At the PBE level, MoSiC2 (P63mc) (+1% biaxial strain in the (0001) plane) shows an average DOS within approximately ±0.2 eV of the Fermi level of 0.338 states/eV per atom.
According to rev-vdW-DF2, NbZrC2 (P4/mmm) has an average DOS within approximately ±0.2 eV of the Fermi level of 0.318 states/eV per atom.
At the PBEsol level, PtPdSi2 (P21/m) (-1% biaxial strain in the (001) plane) shows an average DOS within approximately ±0.2 eV of the Fermi level of 0.240 states/eV per atom, a strain energy of 2.377 meV per atom and a ⟨σ_∥⟩ (tension positive) of -2.713 GPa.
At the LDA level, AgCuNiSn (F-43m) (+1.5% biaxial strain in the (001) plane) shows an average DOS within approximately ±0.2 eV of the Fermi level of 0.421 states/eV per atom and an average Fermi velocity of 7.932 10⁵ m/s.
At the PBE level, TiPt3Si4 (Pm) shows an average DOS within approximately ±0.2 eV of the Fermi level of 0.569 states/eV per atom.
At the PBE level, C15 MgZn2 (Fd-3m) (-1% biaxial strain in the (001) plane) shows an average DOS within approximately ±0.2 eV of the Fermi level of 0.234 states/eV per atom, a strain energy of 1.736 meV per atom and a ⟨σ_∥⟩ (tension positive) of -1.518 GPa.
At the PBEsol level, NbW6 (Fmmm) (-3% uniaxial strain along [100], other dimensions held) (remark: doubtful: the k-mesh, or the interpolation on it, may be too coarse) shows an average DOS within approximately ±0.2 eV of the Fermi level of 0.407 states/eV per atom.
According to PBE+SOC, TaNi3Cu3Ga (Pmmm) has an average DOS within approximately ±0.2 eV of the Fermi level of 0.964 states/eV per atom.